First-principles data

| formula | symmetry | system | method | remark | substitutional energy [eV] |
|---|---|---|---|---|---|
| cadmium diphosphide (CdP2) | Pna21, orthorhombic | Sn substituting for P (Sn_P) (site 2 of 2), 1/16 substitution | r2SCAN+SOC | - | 1.4 |
| YAgPd6O8 | Pm-3 | N substituting for O, 1 in 16 | r2SCAN+D3(BJ) | doubtful: it includes the strain energy of another functional's geometry | 2.8 |
| RhPt2CuAl8 | P422, tetragonal | Pd substituting for Pt (Pd_Pt) (next to 8 Al and 2 Cu), 1/4 substitution | BEEF-vdW | doubtful: it includes the strain energy of another functional's geometry | 0.6 |
| GeSiO4 | Pmmm, orthorhombic | S substituting for O (S_O) (next to 3 Ge), 1/32 substitution | r2SCAN+rVV10 | doubtful: it includes the strain energy of another functional's geometry | 7.0 |
| L21 Co2FeAl | - | Zn substituting for Co (Zn_Co), 1/16 substitution | r²SCAN | - | 1.0 |
| Zr4RhGe | I422 | Sb substituting for Ge, 1 in 4 | PET-OMat-S (machine-learned potential) | - | 0.6 |
| LaYGeSe | R3m, rhombohedral | Sb substituting for Ge (Sb_Ge), 1/7 substitution | GGA-PBEsol | - | -0.8 |
| LaHf2Pd9 | P4/mmm, tetragonal | Au substituting for Pd (Au_Pd) (site 1 of 4), 1/18 substitution | GGA-PBEsol | - | 0.7 |
| LaPdGaAl | R3m, rhombohedral | Tl substituting for Ga (Tl_Ga), 1/8 substitution | r2SCAN+SOC | doubtful: it includes the strain energy of another functional's geometry | 0.8 |
| diplatinum silicide (Pt2Si) | P31m, trigonal | Ir substituting for Pt (Ir_Pt) (11-fold site), 1/18 substitution | PET-OMat-S (machine-learned potential) | - | 0.5 |
| Sc3Pd2Zn7 | C2/m, monoclinic | Cd substituting for Pd (Cd_Pd), 1/6 substitution | GGA-PBEsol | - | 0.9 |
| ferroelectric lithium niobate | - | Br substituting for O (Br_O), 1/24 substitution | r2SCAN+D3(BJ) | - | 5.0 |
| Ti4O5 | I4/m, tetragonal | Sb substituting for Ti (Sb_Ti), 1/16 substitution | PET-OMat-S (machine-learned potential) | - | 6.4 |
| In3GaAs4 | Amm2, orthorhombic | Al substituting for Ga (Al_Ga), 1/4 substitution | r2SCAN+D3(BJ)-ATM | - | -0.4 |
| magnesium orthosilicate (Mg2SiO4) | Cmc21, orthorhombic | W substituting for Si (W_Si), 1/10 substitution | GGA-PBEsol | doubtful: the run may have ended in a false, metastable or unconverged electronic or spin state | 4.0 |
| Ru2B3 | P63/mmc, hexagonal | S substituting for B (S_B) (6-fold site), 1/24 substitution | PET-MAD-S 1.6 (machine-learned potential) | - | 1.9 |
| L12 Pt3Ag | Pm-3m | Pd substituting for Pt, 1 in 24 | HSE | - | -0.1 |
| hexagonal zinc metatitanate | - | Co substituting for Zn (Co_Zn), 1/8 substitution | SCAN | doubtful: it includes the strain energy of another functional's geometry | 0.7 |
| HfSn4Se10 | C2/m, monoclinic | Sb substituting for Se (Sb_Se) (site 4 of 5), 1/20 substitution | r2SCAN+D3(BJ) | - | 1.8 |
| TiCu2Al | P4mm, tetragonal | Hf substituting for Ti (Hf_Ti) (site 2 of 3), 1/12 substitution | PET-MAD-S 1.6 (machine-learned potential) | - | 0.2 |
| Sr3BeN2O | P4/mmm, tetragonal | Li substituting for Be (Li_Be), 1/4 substitution | WC | doubtful: it includes the strain energy of another functional's geometry | 2.6 |
| Ti2NbMo3 | C2, monoclinic | Fe substituting for Mo (Fe_Mo) (next to 6 Mo, 4 Nb and 4 Ti), 1/12 substitution | GGA-PBEsol | - | 0.2 |
| CoAg2Cu | Pmm2 | Fe substituting for Cu, 1 in 8 | r²SCAN | doubtful: the cells may be in different spin or electronic states, so their differences needn't come from the stated change | -0.2 |
| Sn2SSe | R3m, rhombohedral | In substituting for Sn (In_Sn) (next to 3 S), 1/14 substitution | MS1 | doubtful: it includes the strain energy of another functional's geometry | -0.1 |
| Y2CdGe2 | P4/mbm | Au substituting for Cd, 1 in 6 | SOGGA | doubtful: it includes the strain energy of another functional's geometry | -0.3 |
| BeZnS2 | I-42d | Ga substituting for Zn, 1 in 8 | GGA-PBEsol | - | 1.7 |
| Ta2RuSi2 | C2/m | Ge substituting for Si, 1 in 12 | GGA-PBEsol | - | 0.9 |
| HgZn3S4 | P-43m | In substituting for Hg, 1 in 4 | HSE | doubtful: it includes the strain energy of another functional's geometry | 0.5 |
| chalcopyrite CuBS2 | - | Ge substituting for Cu (Ge_Cu), 1/8 substitution | GGA-PBEsol | - | 3.7 |
| Ba2V3O9 | P21, monoclinic | Ta substituting for vanadium (Ta_V) (site 2 of 3), 1/6 substitution | HSE | - | -0.5 |
| SrCaRh2Ge2 | P4mm, tetragonal | Ta substituting for Ca (Ta_Ca), 1/4 substitution | optB86b-vdW | doubtful: it includes the strain energy of another functional's geometry | 2.1 |
| Cr2B | I4/mcm | F substituting for B, 1 in 8 | HSE | - | 4.5 |